Simulation summary

Task: estimate the r2SCAN result for a (100) slab of orthorhombic WVO₄ [#31] (4.2 Å thick film).
Answer: net magnetic moment 0.06 μB per atom

Task: estimate the r2SCAN result for monoclinic Mn₂Co₈Al₅In [#10].
Answer: net magnetic moment 0.66 μB per atom

Task: estimate the r2SCAN result for a (112̄0) slab of rhombohedral BaCoF₆ [#166] (7.3 Å thick film).
Answer: net magnetic moment 0.62 μB per atom

Task: estimate the LDA result for rhombohedral BaSrMn₂F₁₂ [#166].
Answer: net magnetic moment 0.38 μB per atom

Task: estimate the OFR2 result for Ta3NbFe12 [Im-3m].
Answer: net magnetic moment 0.75 μB per atom

Task: estimate the HSE06 result for tetragonal CoRh₄ [#87].
Answer: net magnetic moment 0.81 μB per atom

Task: estimate the r2SCAN result for a (101̄0) slab of trigonal Cs₂UI₆ [#164] (14.3 Å thick film).
Answer: net magnetic moment 0.22 μB per atom

Task: estimate the PBEsol result for rhombohedral TaAlCo₃Cu [#160].
Answer: net magnetic moment 0.24 μB per atom

Task: estimate the PBEsol result for a (010) slab of orthorhombic TiCo₃Al₂ [#65] (12.2 Å thick film).
Answer: net magnetic moment 0.00 μB per atom

Q: What does MS-B86bl give for K2NiF4-type K2CoF4 [I4/mmm]?
A: The net magnetic moment is 0.43 μB per atom.

Q: What does r2SCAN give for Fe3Co5Pt [Imm2]?
A: The net magnetic moment is 2.01 μB per atom.

Task: estimate the MVS result for a (110) slab of tetragonal Co₂ZnAl₃ [#123] (8.1 Å thick film).
Answer: net magnetic moment 0.26 μB per atom

Q: What does MS-PBEl give for tetragonal Sr₂CoMoO₆?
A: The net magnetic moment is 0.10 μB per atom.

Q: What does PBEsol give for the (101) surface of Ir4CoAl5 [P4/mmm] (11.6 Å film)?
A: The net magnetic moment is 0.02 μB per atom.

Task: estimate the WC result for a (112̄0) slab of trigonal MnPbTeO₆ [#149] (10.2 Å thick film) (remark: not the ground state).
Answer: net magnetic moment 0.33 μB per atom

Task: estimate the PBEsol result for a (100) film of RuRh8 (about 8 Å thick ({110} on the underlying cubic axes), with Ni for the outermost Rh).
Answer: net magnetic moment 0.26 μB per atom

Task: estimate the PBEsol result for monoclinic BaV₂MoO₈ [#12].
Answer: net magnetic moment 0.15 μB per atom

Q: What does PBEsol give for a (010) slab of orthorhombic Co₄Pt₃Ni [#71] (3.7 Å thick film)?
A: The net magnetic moment is 1.25 μB per atom.

Task: estimate the r2SCAN result for a (110) slab of tetragonal CoPt₃ [#123] (7.7 Å thick film) (remark: doubtful).
Answer: net magnetic moment 0.72 μB per atom

Task: estimate the HSE06 result for a (112̄0) slab of trigonal Co₃PdNi₂ [#156] (6.3 Å thick film).
Answer: net magnetic moment 1.39 μB per atom

Task: estimate the PBEsol result for monoclinic Fe₈Ni₂InGa₃ [#6].
Answer: net magnetic moment 1.22 μB per atom

Task: estimate the HSE06 result for a (112̄0) slab of rhombohedral RuNi₂Cu [#160] (3.8 Å thick film) (remark: doubtful).
Answer: net magnetic moment 0.91 μB per atom

Task: estimate the r2SCAN result for Li2Cd2Ti [P4/m].
Answer: net magnetic moment 0.38 μB per atom

Q: What does SCAN+rVV10 give for a two-dimensional (2D) nanosheet of trigonal manganese disulfide [#164] (1-layer-thick film)?
A: The net magnetic moment is 1.00 μB per atom.